| Crystal | Case | Functional | Remark | top zone-centre optical mode [1/cm] |
|---|---|---|---|---|
| B₂PN | 2D slab, -3% biaxial strain in its plane | PBEsol | without LO-TO splitting | 1385 |